According to r²SCAN + Landauer transport, interstitial S at the 52.2° Σ75 asymmetric GB in bcc Mo with (3 -4 0)/(2 -11 10) planes (ML-potential energy ranking 1 of 93 (1 = lowest energy), solute loading 0.67 atoms per nm²) (remark: this method missed its lab check on pure metals' clean boundaries) has a change in specific resistance relative to the clean grain boundary of 0.022 fΩ m², a resistance-area product of 0.966 fΩ m², an average reflection probability R for electrons incident from the (3 -4 0) grain of 53.6 %, an average reflection probability R for electrons incident from the (2 -11 10) grain of 52.9 % and an area-normalized Landauer conductance of 0.5509 ×10¹⁵ S/m².
At the r²SCAN + Landauer transport level, Co at the Σ11 (113)[1-10] STGB in fcc Cu (substitutional solute on the Cu site, 3.14 atoms nm⁻²) (remark: this method missed its lab check on pure metals' clean boundaries; the solute hardly binds there; the solute's site lies off the boundary plane; the functionals differ widely on the added resistance; what a magnetic solute adds depends strongly on the functional; may not be converged) shows a change in specific resistance relative to the clean grain boundary of 0.061 fΩ m², a resistance-area product of 0.126 fΩ m², an electron reflection coefficient R (mean) of 12.5 % and an area-normalized Landauer conductance of 0.9925 ×10¹⁵ S/m².
At the r²SCAN + Landauer transport level, the hcp Ru (10-11)[1-210] symmetrical tilt grain boundary containing Ti (substitutional solute on the Ru site, 1.52 atoms nm⁻²) (remark: this method missed its lab check on pure metals' clean boundaries; may not be converged) shows a change in specific resistance relative to the clean grain boundary of 0.1 fΩ m², a resistance-area product of 0.385 fΩ m², an electron reflection coefficient R (mean) of 38.5 % and an area-normalized Landauer conductance of 1.000 ×10¹⁵ S/m².